Simulation summary

DFT (PBEsol) run on Li₃Ga₂ (R-3m) finished: resistivity times mean free path, ρλ (along c) = 17.90 10⁻¹⁶ Ω m²
DFT (PBEsol) run on rutile ruthenium(IV) oxide, -1% strain applied along the [001] axis finished: resistivity times mean free path, ρλ (along c) = 10.87 10⁻¹⁶ Ω m², energy relative to the unstrained cell = 1.339 meV/atom, uniaxial stress, positive in tension = -4.001 GPa
DFT (PBEsol) run on hexagonal WC (P-6m2) finished: resistivity times mean free path, ρλ (along c) = 27.88 10⁻¹⁶ Ω m²
DFT (r2SCAN) run on delta-Pd₂Al₃ (P-3m1) finished: resistivity times mean free path, ρλ (along c) = 19.18 10⁻¹⁶ Ω m²
rVV10 run on L10 PdAu (P4/mmm) finished: resistivity times mean free path, ρλ (along c) = 13.01 10⁻¹⁶ Ω m²
DFT (r2SCAN) run on tantalum trialuminide (TaAl₃) (I4/mmm), cell parameters taken from HfAl₃ finished: resistivity times mean free path, ρλ (along c) = 40.54 10⁻¹⁶ Ω m²
DFT (PBEsol) run on nickeline (NiAs) (P63/mmc), at 5 GPa finished: resistivity times mean free path, ρλ (along c) = 7.678 10⁻¹⁶ Ω m²
DFT (PBEsol) run on TaTiNbN₃ (I4mm), cell parameters taken from HfTiNbN₃ finished: resistivity times mean free path, ρλ (along c) = 6.748 10⁻¹⁶ Ω m²
DFT (PBEsol) run on Nb₂MoN₃ (P-6m2) finished: resistivity times mean free path, ρλ (along c) = 16.52 10⁻¹⁶ Ω m²
r2SCAN+D3(BJ)-ATM run on W2N (I41/amd), on the lattice of Ti2N finished: resistivity times mean free path, ρλ (along c) = 7.165 10⁻¹⁶ Ω m²
DFT (PBEsol) run on NaSnSi (P4/nmm) finished: resistivity times mean free path, ρλ (along c) = 169.8 10⁻¹⁶ Ω m²
DFT (PBEsol) run on hcp magnesium metal finished: resistivity times mean free path, ρλ (along c) = 8.950 10⁻¹⁶ Ω m²
DFT (PBEsol) run on TiIn₂ (I4/mmm) finished: resistivity times mean free path, ρλ (along c) = 28.30 10⁻¹⁶ Ω m²
DFT (PBEsol) run on nickel(II) telluride (NiTe) (P6₃/mmc), cell parameters taken from PdTe finished: resistivity times mean free path, ρλ (along c) = 6.549 10⁻¹⁶ Ω m²
DFT (PBEsol) run on ordered Hf₀.₅Zr₀.₅C (P4/mmm), superlattice period 1 + 1 finished: resistivity times mean free path, ρλ (along c) = 29.10 10⁻¹⁶ Ω m²
DFT (PBEsol) run on Ni₂C (I4/mcm), cell parameters taken from Ni₂B finished: resistivity times mean free path, ρλ (along c) = 20.14 10⁻¹⁶ Ω m²
DFT (PBEsol) run on L12 Ni₃Ge, +1.6% strain applied along the [111] axis finished: resistivity times mean free path, ρλ (along c) = 27.25 10⁻¹⁶ Ω m², energy relative to the unstrained cell = 2.631 meV/atom, uniaxial stress, positive in tension = 4.720 GPa
DFT (r2SCAN) run on Ag₂Sn (R-3m) finished: resistivity times mean free path, ρλ (along c) = 13.25 10⁻¹⁶ Ω m²
DFT (r2SCAN) run on delta-Al₃Ni₂, at 2 gigapascals finished: resistivity times mean free path, ρλ (along c) = 21.01 10⁻¹⁶ Ω m²
DFT (PBEsol) run on B2 ZrRu, biaxially strained by +3% in the (001) plane finished: resistivity times mean free path, ρλ (along c) = 16.71 10⁻¹⁶ Ω m², energy relative to the unstrained cell = 34.49 meV/atom, mean in-plane stress, positive in tension = 10.81 GPa
DFT (PBEsol) run on RbN2 (I4/mmm), on the lattice of RbO2 finished: resistivity times mean free path, ρλ (along c) = 10.48 10⁻¹⁶ Ω m²
DFT (PBEsol) run on hcp La (P63/mmc) finished: resistivity times mean free path, ρλ (along c) = 7.397 10⁻¹⁶ Ω m²
DFT (r2SCAN) run on CaGaC (P4/nmm) finished: resistivity times mean free path, ρλ (along c) = 47.22 10⁻¹⁶ Ω m²
DFT (r2SCAN) run on Pt2Al3 (P-3m1), +1% uniaxial strain along [0001] finished: resistivity times mean free path, ρλ (along c) = 28.32 10⁻¹⁶ Ω m², energy relative to the unstrained cell = 1.291 meV/atom, uniaxial stress, positive in tension = 2.554 GPa